## bare (110) face of RuAl, surface Al atom (bonded to 6 Ru and 2 Al, and to F of the adsorbate; level with the adsorbate-free surface's top heavy atom; one of 2 alike) beside reacted MoF6 (split into F5Mo (on Al and Ru) and F (on Al and Ru)), coverage 1.00 per nm²
r2SCAN+rVV10 results
remark: other products may be lower
smallest bond length d(Al–Ru): 2.54 Å
longest Al–Ru bond length: 2.73 Å
Al-Al bond length (min): 2.89 Å
maximum bond distance r<sub>max</sub>(Al–Al): 2.92 Å
interatomic distance of the Al-F bond (substrate to adsorbate): 1.84 Å